NaInSiO₃ (Cc, no. 9)
functional: a learned potential, on slabs that it relaxed and DFT didn't
mean surface energy of the equilibrium shape, from slabs that a learned potential relaxed and DFT didn't: 0.60 J/m²
share of the equilibrium shape on its main form of face, from slabs that a learned potential relaxed and DFT didn't: 33 %
flatness of the equilibrium shape, from slabs that a learned potential relaxed and DFT didn't: 1.31
elongation of the equilibrium shape, from slabs that a learned potential relaxed and DFT didn't: 1.45
sphericity of the equilibrium shape, from slabs that a learned potential relaxed and DFT didn't: 0.88

BaZn₂B₃As₂N₃ (P321, no. 150), neutral vacant nitrogen site, N-rich conditions
functional: DFT-r2SCAN
formation energy: 7.4 eV

KMg₃Ti₂Sb₃O₁₅ (P3̄, no. 147)
functional: r²SCAN+rVV10
formation energy: -2.5 eV per atom

FeGa7(BAs4O16)(AsO4)5 (C2)
functional: r²SCAN+U
remark: the magnetic order is undecided
magnetic moment: 0.1 μB per atom

cubic BaZrO₃
functional: DFT-r2SCAN
formation energy: -3.6 eV per atom
experiment: formation enthalpy = -423.2 kcal/mol, or -3.67 eV/atom (298 K)

Ir₂CuB(202̄1) surface (P6₃/mmc, no. 194)
functional: DFT-r2SCAN
remark: perhaps lowered by a distortion
surface energy: 2.1 J/m²

Fe₁₀GaB₃ (Fm3̄m, no. 225)
functional: DFT-r2SCAN
volume: 11 Å³ per atom

Pd2Cu3Hg2 (I4mm), (001) surface
functional: RPBE
adsorption energy of O by RPBE: 1.11 eV
adsorption energy of OOH by RPBE: 3.80 eV
adsorption energy of O less that of OOH by RPBE: -2.69 eV

C51S (R3), (11-20) surface
functional: DFT-r2SCAN
remark: may be polar
surface energy: 3.7 J/m²

Pd₇SbAs₂ (I4/mmm, no. 139)
functional: DFT-r2SCAN
density: 10.19 g/cm³
energy above competing phases: 20 meV/atom
cohesive energy: 4.08 eV/atom
states at Fermi level: 0.51 per eV per atom

Ga2Ge2O7 (P21/c), interstitial H
functional: derived from HSE06, and from the study of a defect (r²SCAN, against HSE06's band edges, with one trapped carrier's self-interaction removed), and from the study of a defect (r²SCAN, against HSE06's band edges)
formation energy of H⁺ at hydrogen's donor level: 1.37 eV

Zn₂InO₂(BO₃) (Pbam, no. 55)
functional: DFT-r2SCAN
volume: 11 Å³ per atom

Ba2YAgO3Te (P-421m)
functional: SCAN
volume: 21 Å³ per atom

K₂CuV₂O₈ (P2₁, no. 4)
functional: r²SCAN+U
theoretical band gap: 1.4 eV

2H-VSe₂ (P6₃/mmc, no. 194)
functional: optB86b-vdW
remark: the magnetic order is undecided
magnetic moment: 0.3 μB per atom

FeCo₂ (P4/mmm, no. 123)
functional: DFT-r2SCAN
density: 8.54 g/cm³
energy above competing phases: 11 meV/atom
cohesive energy: 4.84 eV/atom
states at Fermi level: 0.72 per eV per atom